DFT results

Calculations on LiPtF6 in R-3 with r2SCAN yield an ε′(633 nm) of 4.7 and an ε″(633 nm) of 0.63. With r²SCAN+rVV10, we obtain for PbSe in I4/mmm (remark: elastically unstable) an elastic stiffness C11 of 80.7 GPa, an elastic stiffness C12 of 46.4 GPa, an elastic stiffness C13 of 1.9 GPa, an elastic stiffness C33 of 42.1 GPa, an elastic stiffness C44 of -10.0 GPa and an elastic stiffness C66 of 58.2 GPa. Calculations on K6ZnS4 in P63mc with r²SCAN+rVV10 shifted to the HSE06 gap yield a n_⊥c (λ = 589 nm) of 1.96 and a RI at 589 nm (along c) of 1.95. Calculations on C18H34MnN4O14 in P-1 with r²SCAN+rVV10 yield a conduction-band effective mass of 7.90 m₀. Calculations on ScMg5Ga6 in Immm with r2SCAN yield a worst-axis resistivity scaling figure of merit ρ_0 × λ of 12.4 ×10⁻¹⁶ Ω m². Calculations on Cs3BiPa2O9 in P-3m1 with r²SCAN shifted to the HSE06 gap yield a long-wavelength limit of the optical refractive index n_∞ of 2.21, an electronic dielectric constant of 4.87, an index of refraction n for 589 nm light of 2.34, a zero-frequency electronic birefringence Δn(0) of 0.006, a Δn at 589 nm of 0.007 and a direct-transition absorption onset at α = 1 × 10⁴ cm⁻¹ of 2.73 eV. Calculations on Ca5As4P4 in C2/m with r2SCAN yield an elastic stiffness C11 of 98.3 GPa, an elastic stiffness C12 of 26.7 GPa, an elastic stiffness C13 of 28.0 GPa, an elastic stiffness C22 of 103 GPa, an elastic stiffness C23 of 26.0 GPa and an elastic stiffness C33 of 98.3 GPa. With r2SCAN, we obtain for Na3Pa3UN8 in R-3m an electron density-of-states effective mass of 8.9 m₀, an effective density of states in the conduction band at room temperature of 6.7e+20 per cm³, a gap to the next-higher conduction band of 0.31 eV, a m_h* of 1.4 m₀, a valence-band density-of-states effective mass of 2.8 m₀ and an effective density of states in the valence band at room temperature of 1.2e+20 per cm³.